| compound | space group | case | method | density of states within about 0.2 eV of the Fermi level [states/eV per atom] | energy relative to the unstrained cell [meV/atom] | mean in-plane stress, positive in tension [GPa] |
|---|---|---|---|---|---|---|
| Co4HfNbSi4 | Cmmm | +2.4% biaxial strain in the (010) plane | r²SCAN | 0.518 | 17.75 | 8.355 |